Q: What does LAK give for V_O defect in a stack of a-SiO2 sandwiched between TaN(001) electrodes, with added O at an areal density of 4.0 nm⁻² (interface #1, 5.9 Å from the electrode's outermost atomic layer, in amorphous SiO2, CN = 2 (Si), 8.0×10¹³/cm²) (remark: one site in one model; not checked against measurements)?
A: The formation energy at the electrode's Fermi level (against O2 molecules) is 5.68 eV and the energy to move this site's O to the nearer interface (negative if favourable) is 1.80 eV.

Task: estimate the harmonic transition-state theory on RPBE//rev-vdW-DF2 result for *Rh(CH2CHCH2)3 + *H → *Rh(CH2CHCH2)2 + *CH3CHCH2 on Rh(211) (remark: the saddle is only one stage's, and another may be higher; DFT didn't follow the whole path).
Answer: log10 of the forward rate constant in s⁻¹ (200 °C, per site at unit coverages) -1.4, log10 of the forward rate constant in s⁻¹ (300 °C, per site at unit coverages) 1.0, log10 of the forward rate constant in s⁻¹ (400 °C, per site at unit coverages) 2.7 and log10 of the backward rate constant in s⁻¹ (300 °C, per site at unit coverages) -8.4

Q: What does r2SCAN ΔSCF give for the metal atom (of those within 4 Å) whose 1s level changes most at an O vacancy (charge +2) in amorphous indium gallium zinc oxide with an atomic ratio of In:Ga:Zn = 1:1:2 (remark: not checked against measurements; a learned potential made the glass; some sites include a lasting rearrangement of the glass)?
A: The scatter (1σ) of the core-level Zn 2p binding-energy shift (over 9 sites where that is Zn) is 0.15 eV.

Task: estimate the r2SCAN+rVV10 result for an unsupported 8-cation-layer ZrO2 (110) slab cleaved from the tetragonal P42/nmc phase (indexing cell: 3.6 × 3.6 × 5.2 Å, adsorbates: none) (remark: not checked against measurements; it may have no barrier to the lower form; only metastable).
Answer: spacing between cation layers 1 and 2 (counted from the surface, mean of both faces) 2.615 Å, spacing between cation layers 2 and 3 (counted from the surface, mean of both faces) 2.577 Å, spacing between cation layers 3 and 4 (counted from the surface, mean of both faces) 2.558 Å and spacing between cation layers 4 and 5 (counted from the surface, mean of both faces) 2.553 Å

Q: What does r2SCAN+rVV10 give for COS on α-cristobalite SiO2(101) with 2.4 trimethylsiloxy and 2.4 OH groups per nm² (undissociated, 0.61 molecules/nm²) (remark: not checked against measurements; one of several forms of this termination; at best metastable, as a reacted form is lower in r2SCAN+rVV10)?
A: The adsorption energy (negative if bound) is -0.34 eV.

Task: estimate the a collision-limit estimate on CCSD(T)//PBE0-D3(BJ) with Lindemann falloff result for the gas-phase reaction ZrF3 → ZrF2 + F (remark: not checked against measurements; a ground state's spin is unsure).
Answer: log10 of an upper bound on the rate constant in s⁻¹ (300 °C, in 100 Pa of N2) -46.7

Q: What does DFT-PBEsol give for the coincidence interface of Ru(0001) with β-Si3N4(0001) (near-coincidence 25:3 cell, rotated through 30°, Si3N4 layer under 2.6% and 2.6% in-plane strain) (remark: not checked against measurements; an idealized interface; its electronic or magnetic state is unsure)?
A: The work of cleaving inside the Ru, leaving its interfacial layer attached is 5.61 J/m².

Task: estimate the HSE06-D3(BJ)//r2SCAN+rVV10 result for the reaction Si2H6(g) → SiH3* + SiH3* (dissociative adsorption) at two top atoms that surface each other across a trough (bare Si and bare Si) on otherwise H-terminated Si(110) (slab model with a 1.25 nm² lateral cell) (remark: r2SCAN+rVV10 missed its lab check on barriers; a barrierless path may exist).
Answer: activation barrier (from the adsorbed state) 0.46 eV, transition-state energy (relative to the separated reactants) 0.02 eV, reverse barrier 2.65 eV and overall barrier (largest rise from any state to a later one) 0.46 eV

Q: What does r2SCAN+rVV10 give for a freestanding Hf0.5Zr0.5O2 membrane with (111) faces and 8 cation layers, derived from the polar oIII polymorph (Pca2_1) (polar axis: c, ordering: alternate Hf and Zr planes, adsorbates per 45 Å²: 1 OH⁻ on positive face, 1 H⁺ on negative face) (remark: not checked against measurements)?
A: The mean cation Bader charge in cation layer 7 (counted from the polarization's positive face) is 2.68 e and the mean cation Bader charge in cation layer 8 (counted from the polarization's positive face) is 2.65 e.

Task: estimate the RPBE//rev-vdW-DF2 result for the BCl* + H* -> HCl* + B* step on the Ru(0001) slab (remark: only an estimate, as no saddle converged).
Answer: activation barrier from the separately adsorbed reactants 1.95 eV

Task: estimate the r2SCAN+rVV10 result for polar orthorhombic ZrO2 containing Ge on 12.5% of the cation sites in a planar arrangement, adjacent cation planes normal to the a axis being filled in turn (fully relaxed Zr28Ge4O64 supercell) (remark: not checked against measurements).
Answer: lattice constant a 5.242 Å, lattice constant b 5.033 Å and lattice constant c 5.077 Å

Task: estimate the ωB97M-V//r2SCAN+rVV10 result for the reaction AlCl* + F* + HCl(g) → AlCl2* + HF(g) at a top Al atom (originally bonded to 3 O and 3 F) on fluorinated (0001)-oriented alpha-phase Al2O3, fluorine areal density 15.3×10¹⁴ cm⁻² (periodic surface cell, 1.37 nm² in area) (remark: not checked against measurements; a state may be metastable).
Answer: reaction energy of the ligand's uptake 1.25 eV